Computed values

Compound; System; Theory; Remark; Result
gaseous CoCp; name: (cyclopentadienyl)cobalt; ωB97M-V//ωB97X-D3(BJ); a structure keeps a stray imaginary mode; "proportion of Co 4s character in the extra electron's orbital in the optimised anion structure 72 %; weight of the relaxed anion's excess-electron orbital outside the span of the occupied free-atom shells 25 %; root-mean-square radius of the excess electron's orbital at the optimized anion geometry 2.4 angstrom"
gaseous CoS; name: cobalt monosulfide; ωB97M-V//ωB97X-D3(BJ); a ground state's spin is unsure; "proportion of Co 4s character in the extra electron's orbital in the optimised anion structure 55 %; proportion of S 3p character in the extra electron's orbital in the optimised anion structure 18 %; weight of the relaxed anion's excess-electron orbital outside the span of the occupied free-atom shells 21 %; root-mean-square radius of the excess electron's orbital at the optimized anion geometry 2.1 angstrom"